Compound & System & Theory & Remark & ¹⁷O QCC (C_Q) [MHz] & Asymmetry η$_Q$ of the quadrupole coupling tensor \\
\hline
a-InGaZnO$_4$ (cooling rate 3 K/ps) & O atom (of a hydroxyl; neighbours Ga at 1.97 Å (which has 5 O), In at 2.14 Å (5 O); H at 0.987 Å; 0.99 Å from the defect) at an O vacancy holding two H (charge +2; as one H on metal and a hydroxyl; the missing O was bonded to 3 In and 1 Zn; nearest metals In at 2.1 Å, In at 2.1 Å, In at 2.6 Å, Zn at 2.7 Å and Ga at 3.2 Å) & r2SCAN meta-GGA & such values missed their lab check; a learned potential made the glass & -5.44 & 0.66 \\